Calculations on Sc3HfCu2 in P4mm with r²SCAN yield a number of electrons outside the atoms per formula unit of 0.26.

With r²SCAN, we obtain for Pb5Zr3Ti2O15 in Cmm2, #35 an EFG Vzz (Ti) of 1.97 ×10²¹ V/m², a η of the EFG at Ti of 0.25, a magnitude of the Ti quadrupole coupling constant of 11.8 MHz and a max. NQR freq. (Ti) of 2.51 MHz.

Calculations on RbCaBrCl2 in P4/mmm, #123 with r2SCAN+rVV10 yield an effective mass of electrons of 0.41 m_e.

Calculations on KPb2AcCl8 in Pmmm, #47 with r2SCAN+rVV10 yield an effective mass of electrons of 0.48 m_e.

With r²SCAN, we obtain for Co3AuSi6 in R-3m, #166 a ρλ along the worst axis of 48.8 ×10⁻¹⁶ Ω m².

Calculations on YAgZnIn in F-43m with r²SCAN yield an Y 4d contribution to N(EF) in states per eV per Y atom of 0.54, an Ag 4d contribution to N(EF) in states per eV per Ag atom of 0.030, a Zn 3d contribution to N(EF) in states per eV per Zn atom of 0.007, an In 5s contribution to N(EF) in states per eV per In atom of 0.025 and an In 5p contribution to N(EF) in states per eV per In atom of 0.23.

With r2SCAN+rVV10, we obtain for Ba3Pd4Bi2As2 in P-3m1 an interband part of Im ε(ω) at a photon energy of 3 eV of 5.0 and an interband part of Im ε(ω) at a photon energy of 5 eV of 7.6.

Calculations on Ca3Ag2Au in Cmmm, #65 with r²SCAN yield an incompressibility of 44 GPa.

Calculations on RbTiVS4 in Cm, #8 with r2SCAN shifted to the HSE06 gap yield a refractive index n (λ → ∞) of 3.11, a high-frequency dielectric constant of 9.67, an index of refraction n for 589 nm light of 2.15, a Δn(λ → ∞) of 1.222, a birefringence at 589 nm of 0.561 and a direct optical absorption onset E_onset at 1 μm⁻¹ of 1.14 eV.

With r2SCAN + SOC, we obtain for Rb6Si10O23 in Amm2, #38 an energy separation of the spin-split valence bands of 2 meV and a conduction-band spin splitting Δc of 0.00 meV.

Calculations on Ba4SnSb4 in P42/nmc with r2SCAN+rVV10 yield an incompressibility of 33 GPa.

Calculations on CaPdPt2O6 in Cmmm with GW (G0W0@r2SCAN) yield a calculated bandgap energy of 1.46 eV.

With r2SCAN+U, we obtain for Rb2CrSnF6 in C2/m, #12 a nearest-neighbour Cr–F distance of 2.00 Å, a nearest-neighbour Sn–F distance of 2.32 Å and a nearest-neighbour Rb–F distance of 2.88 Å.

Calculations on BaMgRhGa2 in P4/mmm with r²SCAN yield a second-order elastic constant C11 of 176 GPa, a second-order elastic constant C12 of 20.2 GPa, a second-order elastic constant C13 of 14.4 GPa, a second-order elastic constant C33 of 143 GPa, a second-order elastic constant C44 of 22.5 GPa and a second-order elastic constant C66 of 26.6 GPa.

Calculations on Ba2RhIrO6 in C2/m, #12 with r²SCAN yield an absolute local spin moment on Rh including SOC of 0.15 Bohr magnetons.

Calculations on BaSr2Al2 in Cmc2_1, #36 with r2SCAN+rVV10 yield a second-order elastic constant C44 of 8.7 GPa, a second-order elastic constant C55 of 15.6 GPa and a second-order elastic constant C66 of 5.6 GPa.

Calculations on SbSI in Pnma, #62 with r2SCAN+rVV10 yield an E_f of -0.34 eV/atom. In the lab, SbSI (phase not stated) shows a formation enthalpy of -25.4 kcal/mol (vapour pressure measurement).

With r²SCAN, we obtain for CaYCuSe2S in Cmcm an effective mass of electrons of 0.66 m_e.

Calculations on CrCoIr3 in P-1, #2 with r²SCAN yield a number of electrons in occupied 3d states per Cr atom of 5.0, an occupied Cr 3d band center relative to the Fermi level of -2.34 eV, a number of electrons in occupied 3d states per Co atom of 7.7, an occupied Co 3d band center relative to the Fermi level of -2.65 eV, a number of electrons in occupied 5d states per Ir atom of 7.9 and an occupied Ir 5d band center relative to the Fermi level of -3.88 eV.

Calculations on La3MgIn3 in C2/m, #12 with r²SCAN yield a number of electrons in occupied 5d states per La atom of 2.0, an occupied La 5d band center relative to the Fermi level of -1.30 eV, a number of electrons in occupied 4f states per La atom of 0.1, an occupied La 4f band center relative to the Fermi level of -0.79 eV, a number of electrons in occupied 5s states per In atom of 1.2 and an occupied In 5s band center relative to the Fermi level of -5.31 eV.

With r²SCAN, we obtain for La3IrIn3Si2 in P-62m, #189 a mean Bader effective charge QB of La of 1.40 e, a mean Bader effective charge QB of Ir of -1.61 e, a mean Bader effective charge QB of In of 0.07 e and a mean Bader effective charge QB of Si of -1.40 e.

With r²SCAN, we obtain for LaRu3B2 in P6/mmm, #191 an unscreened Drude ħω_p of 4.56 eV, a minimum unscreened plasma energy over polarizations of 4.16 eV, an energy of the lowest plasmon mode of 12.72 eV, a solar absorptance αs (opaque) of 41 %, a luminous transmittance T_lum for a 10 nm thin film of 33 % and a width of the photon-energy range with hyperbolic dispersion of 0.00 eV.

With HSE, we obtain for Bi2ReO6 in Aea2, #41 a largest sphere-integrated Re moment magnitude of 0.27 Bohr magnetons.

Calculations on AcCmN2 in R-3m, #166 with r²SCAN yield a ρλ along the worst axis of 326 ×10⁻¹⁶ Ω m² and a transport spin polarization Pt of 100 %.